Computed values

crystal, space group, system, theory, remark, result, measured
barium magnesium tin antimonide (Ba2Mg4Sn3Sb), "P-4m2, no. 115", "Sb_Mg^0 (site 1 of 3), 40-atom supercell, referenced to the pure elements", PBEsol, doubtful, E_f 0.92 eV, -
Pb4SSe4Sn(11-20) slab, "R3m, no. 160", 8.5-Å-thick slab, HSE06, -, valence band maximum below the vacuum level 4.80 eV, -
Mn-Fe-Al compound Mn4FeAl5, "P4/mmm, no. 123", -, MACE-MPA-0 (machine-learned potential), -, formation energy -0.31 eV atom⁻¹, -
iridium silver germanide (IrAgGe2), "Pmn21, no. 31", -, r2SCAN, -, calculated band gap 0.00 eV, -
vanadium palladium nickel germanide (VPd2NiGe2), "P21/m, no. 11", "(001) surface, 7.2-Å-thick slab", PBEsol, -, vacuum work function 4.45 eV, -
Ba-Zn-Bi compound Ba2ZnBi2, "C2/c, no. 15", "Sb_Zn, 1 out of 6", HSE06, "doubtful: a hybrid seldom loses a moment, so this one has probably kept a false state from its start", calculated widest band gap in the vicinity of the Fermi level 0.215 eV; calculated gap between the highest occupied and lowest unoccupied levels 0.000 eV; net spin magnetisation per cell 0.000 μB; largest local magnetic moment (spin contribution) 0.000 μB, -
Ti6In2N, P4/mmm, -, PBEsol, -, bulk elastic modulus 138 GPa, -
Al, P4132, "(001) surface, 8.7 Å film", mBEEF, -, electronic density of states near the Fermi level (within about 0.2 eV) 0.381 states/eV per atom, -
La-Y-Ag-Al compound LaYAgAl, "P4mm, no. 99", "(110) surface, 7.6-Å-thick slab", LDA, doubtful: it includes the strain energy of another functional's geometry, E_surf 1.13 J/m², -
Sc-Zr-Zn compound ScZrZn2, "P4/mmm, no. 123", "(110) surface, 4.6-Å-thick slab", HSE06, -, calculated band gap 0.00 eV, -
magnesium rhodium silicide (MgRh2Si), "Fm-3m, no. 225", -, LDA (VWN), -, electronic density of states near the Fermi level (within about 0.2 eV) 0.358 states/eV per atom; ⟨vF⟩ 4.313 10⁵ m/s, -
Ge11Si, P1, "neutral Ge vacancy (site 2 of 6), 36-atom cell", DSH, -, net spin magnetisation per cell 0.000 μB; largest local magnetic moment (spin contribution) 0.049 μB, -
In-Sn compound InSn, "P-6m2, no. 187", "(11-20) surface, 14.6-Å-thick slab", HSE06, -, calculated band gap 0.00 eV, "bulk InSn (phase not stated): band gap 0 eV (a metal, no gap)"
ordered Sr2InAu3Sn3.5Ge0.5, "I-42m, no. 121", -, r2SCAN, -, formation energy -0.54 eV atom⁻¹, -
Fr2VOF5, I4mm, "(100) surface, 9.5 Å film", HSE06, -, calculated band gap 4.63 eV, -
indium gallium phosphide (In6GaP7), "Imm2, no. 44", -, r2SCAN, -, a-axis lattice constant 4.128 angstrom; unit-cell edge length b 28.94 angstrom; c-axis lattice parameter 5.841 angstrom, -
Mg-Ga compound Mg2Ga, "P-62c, no. 190", -, MN15-L, doubtful, electronic density of states near the Fermi level (within about 0.4 eV) 0.281 states/eV per atom, -
WPd9Zn2, P4/mmm, "Ni substituting for Pd (site 2 of 4), 1 in 36", PET-OMat-S (machine-learned potential), -, substitutional energy 0.41 eV, -
ordered Sc0.25In0.375Ga0.375N, "Cm, no. 8", "V_N^0 (site 6 of 8), periodic cell with 32 atoms", r2SCAN, -, calculated widest band gap in the vicinity of the Fermi level 1.895 eV; calculated gap between the highest occupied and lowest unoccupied levels 0.000 eV, -
alpha-PbO2-type tin dioxide, "Pbcn, no. 60", "Pd_Sn, 1 out of 8", WC, -, substitutional energy 3.98 eV, -
AgGaP2Se6, "P-31c, no. 163", -, HSE06+D3(BJ), -, calculated widest band gap in the vicinity of the Fermi level 1.434 eV; calculated gap between the highest occupied and lowest unoccupied levels 1.434 eV, "AgGaP2Se6 (α, orthorhombic, Pbca): band gap 2.6 eV"
Mo3S6Se2Ti, "Pmm2, no. 25", "S_Se^0, periodic cell with 24 atoms", LDA, -, electronic density of states near the Fermi level (within about 0.4 eV) 0.354 states/eV per atom, -
strontium niobium titanium oxide (Sr3NbTi2O9), "Cmmm, no. 65", "V_O^0 (site 4 of 4), 30-atom supercell, referenced to the pure elements", PBEsol, -, E_f 6.23 eV, -
B2 cobalt aluminide, -, "Zn_Co, 1 out of 16", MACE-MPA-0 (machine-learned potential), -, substitutional energy 1.56 eV, -
Ga2S2Te, -, "As_Te in a sheet, 1 out of 12", PBEsol, -, vacuum work function 5.30 eV, -
magnesium tantalum titanium nitride (Mg4Ta3TiN8), "R-3m, no. 166", "Ti_Mg^0 (site 1 of 2), periodic cell with 32 atoms", r2SCAN+SOC, -, electronic density of states near the Fermi level (within about 0.4 eV) 0.294 states/eV per atom, -
Sc-Ag-Zn-In compound Sc4AgZn2In, "R-3m, no. 166", "Al_Zn, 1 out of 8", PBEsol, -, substitutional energy -0.16 eV, -
AsN2SZr4(11-20) slab, "P-6m2, no. 187", 6.8-Å-thick slab, HSE06, -, calculated band gap 0.00 eV, -
In-Ga-Bi compound In6GaBi2, "C2/m, no. 12", -, HSE06, -, electronic density of states near the Fermi level (within about 0.2 eV) 0.367 states/eV per atom, -
lanthanum iron carbide (LaFe2C2), "Fddd, no. 70", "(010) surface, 6.4-Å-thick slab", PBEsol, -, electronic density of states near the Fermi level (within about 0.2 eV) 0.714 states/eV per atom, -
ordered BaMg0.5Cd0.5, "P4/mmm, no. 123", -, r2SCAN, -, electronic density of states near the Fermi level (within about 0.4 eV) 0.878 states/eV per atom; GH 12.03 GPa; Young's modulus (Voigt–Reuss–Hill average) 29.72 GPa; largest normal-mode wavenumber at the simulation cell's Brillouin-zone center 160.8 1/cm; mixing energy relative to BaMg and BaCd in the Pmma structure 7.964 meV atom⁻¹; Poisson's ratio (Hill) 0.235, -
Sc2CrC2, C2/m, "Ti substituting for Sc (4-fold site), 1 in 12", OFR2, doubtful: it includes the strain energy of another functional's geometry, substitutional energy -0.17 eV, -